First-principles data

HfZrO4 (Pc) by PBE -> density 7.794 g/cm³, lattice constant a 5.166 Å, lattice constant b 5.217 Å, lattice constant c 5.352 Å, β of the conventional cell 99.66 °, mean distance from Hf to its 7 nearest neighbours 2.156 Å
orthorhombic platinum monosilicide(010) surface, 5.4 Å thick film by PBEsol -> density of states within about 0.2 eV of the Fermi level 0.384 states/eV per atom
galena (lead monosulfide) by PBEsol -> calculated band gap 0.3 eV; vs observed: band gap 0.42 eV (NaCl type, 300 K, direct)
Pb₄SSe₃(110) surface (No. 123), 6.0 Å thick film by PBE -> ionization energy 4.4 eV
W₂Mo(110) surface (No. 67), 3.8 Å thick film by r²SCAN -> density of states within about 0.2 eV of the Fermi level 0.918 states/eV per atom
WMoO₆ (No. 103), Ta dopant on a W site, 1/4 substitution by LDA (remark: doubtful) -> net spin moment of the cell 0.498 μB, largest spin moment on one atom 0.039 μB
Zn4SSe3 (R3m) by r2SCANh -> calculated smallest direct gap 2.602 eV
Fe₃Ni₂(001) surface (No. 12), 5.5 Å thick film by MACE-MPA-0 (machine-learned potential) -> surface energy 2.1 J/m2
InAlPAs (No. 156) by PBE0 -> calculated widest gap near the Fermi level 2.296 eV, calculated gap between filled and empty levels 2.296 eV
CsKTeCl₆ (No. 216), neutral Cs vacancy defect, 36-atom supercell by LDA (remark: doubtful) -> net spin moment of the cell 0.976 μB
Ru, (10-10) film, about 12 Å thick by PW91 -> density of states within about 0.2 eV of the Fermi level 1.208 states/eV per atom
In₂SeS, Cl dopant on a Se site in a sheet, 1/9 substitution by PBE (remark: doubtful) -> work function 4.0 eV
Sc₃InN₄ (No. 123), C dopant on a N site (next to 1 In and 5 Sc), 1/16 substitution by r²SCAN (remark: doubtful: the moment doesn't fit the electron count, so bands are partly filled on this k-mesh) -> net spin moment of the cell 0.738 μB, largest spin moment on one atom 0.237 μB
Ba₃SrHg₂Bi₄ (No. 8) by PBEsol -> volume 38 Å³/atom
FePd (R-3m), Mn substituting for Fe, 1 in 16 by PET-OMat-S (machine-learned potential) -> substitution energy -0.2 eV
MgY₂Ge₂ (No. 127), Si dopant on a Ge site, 12.5% Si doping by PBEsol -> density of states within about 0.4 eV of the Fermi level 0.333 states/eV per atom